{"formula": "zinc-blende CoN(331)", "case": "terminated by Co over N", "xc": "r2SCAN meta-GGA", "vacuum work function [eV]": 4.85}
{"formula": "Au4 Sc1(110)", "sg": "I4/m", "case": "terminated by Au over Au and Sc", "xc": "r2SCAN meta-GGA", "vacuum work function [eV]": 4.79}
{"formula": "Ga2 Mg3 Pd1 Y3(10-10)", "sg": "P-62m", "case": "terminated by Mg over YMgPd", "xc": "r2SCAN meta-GGA", "vacuum work function [eV]": 3.52}
{"formula": "AuBe5-type ZrNi5(111)", "sg": "F-43m", "case": "terminated by a half layer of Ni over 3 Ni", "xc": "r2SCAN meta-GGA", "vacuum work function [eV]": 4.73}
{"formula": "La5 Sn3(110)", "sg": "I4/mcm", "case": "terminated by a half layer of La over Sn", "xc": "r2SCAN meta-GGA", "vacuum work function [eV]": 2.95}
{"formula": "CaMnFeP2", "sg": "I-4m2", "case": "(103) surface, ending in Fe over P", "xc": "r2SCAN meta-GGA", "vacuum work function [eV]": 3.90}
{"formula": "N1 W1(001)", "sg": "Cm", "case": "terminated by W over N", "measured": "N1 W1 (phase not stated): work function = 5 eV", "xc": "r2SCAN meta-GGA", "vacuum work function [eV]": 4.07}
{"formula": "Ni8 Pd1(100)", "sg": "I4/mmm", "case": "terminated by 3 Ni over Ni2Pd", "xc": "r2SCAN meta-GGA", "vacuum work function [eV]": 4.30}
{"formula": "Ni3 Pd1 Si4(010)", "sg": "Pmm2", "case": "terminated by a half layer of PdSi over NiSi", "xc": "r2SCAN meta-GGA", "vacuum work function [eV]": 4.76}
{"formula": "TiV7O12", "sg": "P1", "case": "(001) surface, ending in 2 O over 2 V", "xc": "r2SCAN meta-GGA", "vacuum work function [eV]": 3.90}
{"formula": "O15 Sc16(0001)", "sg": "R-3m", "case": "terminated by 3 O over 4 Sc", "xc": "r2SCAN meta-GGA", "vacuum work function [eV]": 3.99}
{"formula": "Pt1 Si1 Tm1(001)", "sg": "Pnma", "case": "terminated by PtSi over Tm", "xc": "r2SCAN meta-GGA", "vacuum work function [eV]": 4.56}